Simulation summary

Within HSE06, Al3SbP2 [I-4m2] is found to have a theoretical smallest direct gap of 1.83 eV and a theoretical band gap in the presence of spin-orbit coupling of 1.43 eV. Experimentally, MnTe (P63/mmc) has a smallest direct gap of 1.3 eV (NiAs type, approximate) and an optical gap of 1.35 eV (hexagonal, 80 K, optical absorption). Within HSE06, alpha-MnTe [P63/mmc, #194] is found to have a theoretical smallest direct gap of 2.17 eV and a theoretical band gap in the presence of spin-orbit coupling of 1.10 eV.